Simulation summary

Task: estimate the DFT (PBE) result for Ag₅NiSn₂ in Pmm2 (+6.75% [001]/[010] shear strain).
Answer: density of states within about 0.2 eV of the Fermi level 0.355 states/eV per atom